r²SCAN+rVV10 run on KSbSiS4 (space group P21/c) finished: mean Bader charge on potassium atoms = 0.85 e, mean Bader charge on antimony atoms = 1.32 e, mean Bader charge on silicon atoms = 2.70 e, mean Bader charge on sulfur atoms = -1.22 e